Simulation summary

ScInAlN3 (P3m1), +3% uniaxial strain along [0001] / HSE03 / calculated smallest direct gap: 3.070 eV